monoclinic ZrO$_2$, space group P21/c, doped with calcium (6.25% of cation sites) and containing 3.12% compensating oxygen vacancies, 0 GPa, Zr$_{30}$Ca$_2$O$_{62}$ quasirandom supercell, single configuration by r2SCAN+rVV10 -> cell angle beta 98.7 degrees, volume/cation 35.42 Å³
CoSi2 (Fm-3m), randomly placed Si atoms on Co sites, 5.8 per 100 lattice sites, or 17% of the Co sites, atoms at rest, averaged over directions by LDA + Kubo-Greenwood on PBEsol geometries (remark: not checked against measurements) -> ρ$_{res}$ 64.7 μΩ·cm, residual resistivity per unit defect concentration 11 μΩ cm per % of sites